DFT results

Crystal  Space group  Method  Result
trigonal InWO  P3̄, #147  r2SCAN meta-GGA  volume 16.6 Å³/atom
Tl2O  P-3m1  r2SCAN+rVV10  shear modulus 13 GPa; Young's modulus 33 GPa